Calculated properties

half-monolayer (2×1) phase of O in triply coordinated sites on Mo(110), surface Mo atom (bonded to 2 O, H and 10 Mo; 1.1 Å below the adsorbate-free surface's top heavy atom) beside reacted SiHMe3 (split into C3H9Si (on O) and H (on Mo)), 0.89 nm⁻² coverage
functional: PBEsol ΔSCF on r2SCAN+rVV10 geometries
remark: its lab check passed, but had no case like this; other products may be lower
core-level Mo 3d5/2 binding energy (from the Fermi level, calibrated to one measured line): 228.24 eV
core-level Mo 3d5/2 binding-energy shift (relative to the substrate's own line): 0.35 eV

(2×2)-O/Ru(0001) (0.25 ML, hcp hollow), Mo atom (in Cl3MoO; bonded to O and 3 Cl, and to O and Ru of the surface) of reacted MoOCl4 (split into Cl3MoO (on O and Ru) and Cl (on Ru)), 0.99 nm⁻² coverage
functional: PBEsol ΔSCF on r2SCAN+rVV10 geometries
remark: its lab check passed, but had no case like this; its calibration, in a metal, may not carry over; other products may be lower; less sure for a transition metal in a compound
core-level Mo 3d5/2 binding energy (from the Fermi level, calibrated to one measured line): 229.20 eV